Simulation summary

With GGA-PBE, we obtain for a sheet of Sb4S3Se3 a lattice parameter a of 3.943 Å, a b-axis lattice constant of 9.594 Å, a ⟨dNN⟩ of 2.594 Å and a separation of the outermost nuclei along the surface normal of 6.652 Å.
With GGA-PBEsol, we obtain for FeNi (space group Pmmn) (on the lattice of PdNi) an electronic density of states near the Fermi level (within about 0.2 eV) of 1.036 states/eV per atom, a spin polarization P close to the Fermi level of -68.35 %, a maximum local spin moment of 2.768 μB, a direction-averaged Drude plasma frequency of 5.573 eV and a direction-averaged ρλ of 8.043 10⁻¹⁶ Ω m². Experiment gives unstrained Fe0.5Ni0.5 (alloy, Fm-3m) an ordered moment of 2.54 μB (single crystal, for Fe, 300 K, disordered, neutron scattering).
With r2SCANh, we obtain for zincochromite (ZnCr₂O₄) (remark: not the ground state) a calculated band gap of 3.6 eV.
Calculations on tetragonal Hf₃NbO₈ (space group P4/mmm) with RPBE (remark: doubtful) yield an electronic density of states near the Fermi level (within about 0.4 eV) of 0.309 states/eV per atom.